Computed values

r2SCAN+rVV10 predicts that orthorhombic SnCa2S4 [Cmmm] has a calculated minimum direct band gap of 1.44 eV.